We ran r2SCAN with semicore states on an O atom (bonded to 1 In and 2 Ga at 1.86 to 2.08 Å) in a-In-Ga-O (cation ratio In:Ga = 1:5) (pristine structure from quench run 6) (remark: such values missed their lab check; a learned potential made the glass) and found that its ¹⁷O quadrupolar coupling constant C_Q is 5.11 MHz. We ran PBEsol ΔSCF on r2SCAN+rVV10 geometries on a surface Ti atom (bonded to 6 O; 1.5 Å below the adsorbate-free surface's top heavy atom) beside reacted SiH2I2 (split into H2ISi (on O) and I (on Ti)) on hydroxylated (001) surface of anatase TiO2 with 4.7 terminal OH groups per nm² (surface concentration Γ = 0.78 nm⁻²) (remark: its lab check passed, but had no case like this; the real surface's full reconstruction is left out; its calibration, in a metal, may not carry over; other products may be lower; less sure, as electrons probably drifted into a level that the hole pulls down; less sure for a transition metal in a compound) and found that its Ti 2p3/2 BE (vs. E_vac of the adsorbate-free surface, one-point calibration to experiment) is 462.46 eV. When a near-interface hydrogen interstitial in a-Al2O3/ML-WSe2 (0.4 Å into the monolayer WSe2 from interface 2, bonded to 1 O at charge +1, bonded to 2 Al at charge -1, Fermi level at the VBM of monolayer WSe2, against H2 molecules) is calculated with HSE06+D3(BJ) (remark: one site in one model; not checked against measurements), the formation energy, charge state 0 is 1.88 eV. When a Fe-for-C substitution in Ti2CN in I41/amd, #141 (alloy with an ordered atomic arrangement) is calculated with optB86b-vdW on r2SCAN geometries (remark: not checked against measurements), the solution energy of Fe relative to bulk Fe and diamond is 4.91 eV. When NiSi2 (nickel silicide) in Fm-3m, #225 (CaF2-type, under pure shear stress on (001) along [110]) is calculated with DFT (PBEsol) (remark: not checked against measurements; in r2SCAN an instability sets in before the peak), the engineering shear strain γ at the ideal shear strength is 31.5 %. When a Sn-for-Ge substitution neighboring a Si vacancy in zinc-blende Si0.5Ge0.5 in F-43m, #216 (an ordered alloy, charge -1, spin 1/2, about Cs symmetry, nucleus: Sn with 3 Si at 2.73 Å and 3 Ge at 2.94 to 3.02 Å, part of the defect, 3.02 Å from the atom with the most spin) is calculated with hybrid DFT (HSE06) (remark: sensitive to the k-mesh; rough, as it's sensitive to the k-mesh; the isotropic part lacks core polarization), the tin-119 hyperfine tensor eigenvalue with the smallest absolute value is 264 MHz, the intermediate-magnitude principal value of the ¹¹⁹Sn hyperfine tensor is 328 MHz and the largest-magnitude principal value of the ¹¹⁹Sn hyperfine tensor is 339 MHz. We ran TASK on r2SCAN+rVV10 geometries on 2H-MoTe2 (P63/mmc) with I on 1% of the Te sites (2.6×10²⁰ cm⁻³) (bulk layered crystal, periodic array of neutral dopants, at the undoped r2SCAN+rVV10 lattice, no spin-orbit coupling) (remark: the same calculation in HSE06 missed its lab check) and found that its BM shift (undoped host, RBA, same electron density n) is 0.032 eV, its Drude effective mass of the dopant-free host with as many conduction electrons, modelled with rigid bands is 0.692 m_0 and its unscreened free-carrier plasma energy from rigid filling of the undoped host's conduction bands to the same electron concentration is 0.719 eV. We ran G0W0@ωB97X-D3(BJ)//ωB97X-D3(BJ) on gaseous Cu(NH2)(acac) (name: (acetylacetonato)(amido)copper) (remark: not checked against measurements) and found that its binding energy of occupied level 25, counted from the highest, with levels of like energy grouped is 14.2 eV, its binding energy of occupied level 26, counted from the highest, with levels of like energy grouped is 14.2 eV, its binding energy of occupied level 27, counted from the highest, with levels of like energy grouped is 14.3 eV, its binding energy of occupied level 28, counted from the highest, with levels of like energy grouped is 14.6 eV, its binding energy of occupied level 29, counted from the highest, with levels of like energy grouped is 15.0 eV and its binding energy of occupied level 30, counted from the highest, with levels of like energy grouped is 15.3 eV. We ran PBE0-D3(BJ)//ωB97X-D3(BJ) (ωB97X-V for some structures) on the post-reaction complex of the ligand exchange RuHF4 + AlH3 → RuH2F3 + AlH2F in the gas phase (S = 3/2) (remark: not checked against measurements) and found that its relative enthalpy at 298 K (vs. separated reactants) is -196.8 kJ mol⁻¹. When a Hg-for-Sn substitution in cassiterite (SnO2) (charge -1, spin 1/2, about C2h symmetry, nucleus: Sn with 6 O at 2.03 to 2.08 Å, 3.74 Å from the atom with the most spin, mean of 4 alike) is calculated with PBEsol on HSE06 geometries (remark: rough, as it's sensitive to the k-mesh; the isotropic part lacks core polarization), the Fermi contact term of the ¹¹⁹Sn hyperfine interaction is -30.7 MHz and the anisotropic ¹¹⁹Sn hyperfine coupling constant b (A∥ = a + 2b) is -5.10 MHz. When the reaction Ta(CH3OH)(CH3O)(NH2)* → Ta(CH3O)(NH2)* + CH3OH* on N-terminated ε-TaN(10-11) is calculated with harmonic transition-state theory on RPBE//rev-vdW-DF2, the log10 of the forward rate constant in s⁻¹ at 200 °C is 11.4, the log10 of the forward rate constant in s⁻¹ at 300 °C is 11.9, the log10 of the forward rate constant in s⁻¹ at 400 °C is 12.3 and the log10 k_b (s⁻¹ per site, unit coverages) at 300 °C is 6.9. When a surface Hf atom (bonded to 6 O and N, and to F of the adsorbate; 1.5 Å below the adsorbate-free surface's top heavy atom) beside intact adsorbed BF3 on aminated monoclinic HfO2(001), with 3.8 bridging NH2 and 3.8 bridging OH per nm² (coverage 0.95 per nm²) is calculated with HSE06 ΔSCF on r2SCAN+rVV10 geometries (remark: its lab check passed, but had no case like this; the surface is metastable, as it has a lower form; less sure for a transition metal in a compound), the Hf 4f7/2 binding energy shift relative to the substrate peak is 0.41 eV. We ran DFT (r2SCAN) on NbAl3 in I4/mmm (D022 structure, in tension along [111], other stresses relaxed) and found that its lowest vibrational frequency of a small supercell strained 10% in tension (rigid translations removed, imaginary shown as negative) is 2.95 THz and its lowest vibrational frequency of a small supercell strained 12.5% in tension (rigid translations removed, imaginary shown as negative) is 1.92 THz. We ran hybrid DFT (HSE06) on t-Hf0.75Zr0.25O2:Y (P42/nmc) with 12.5% Y on the cation sublattice and 3.12% charge-compensating V_O on the O sublattice (zero pressure, one Hf21Zr7Y4O62 SQS) (remark: not checked against measurements) and found that its calculated E_g (counting any defect levels) is 5.89 eV. When an As vacancy near the interface of Al2O3 on As-terminated GaAs(001) (0.7 Å into the GaAs from interface 1, the upper As-terminated (001) face of GaAs against Al2O3, at a site bonded to 2 Al + 2 Ga) is calculated with HISS (remark: one site in one model; includes a wider rearrangement of the stack; the defect moves or rebonds away from this site; the same calculation in HSE06 missed its lab check), the spacing of the (q/q−1) and (q+1/q) charge transition levels, U_eff = ε(q/q−1) − ε(q+1/q), at q = 0 is 0.33 eV. We ran HSE06-D3(BJ)//r2SCAN+rVV10 with a ωB97M-V cluster correction on the etch step (*Ge)SiHF2 + HF(g) + H2O(g) → *GeH + H2O(g) + SiHF3(g) (HF breaking the last Si-Ge back bond, with H2O as the proton's relay) on Ge(111) with a monolayer of H (one on each outermost Ge atom) (1.25 nm² surface cell) (remark: not checked against measurements; other bonds change too) and found that its energy of the separated products relative to the separated reactants is -1.24 eV, its energy of the adsorbed products relative to the separated reactants is -1.63 eV and its E_des (both gaseous products together) is 0.39 eV.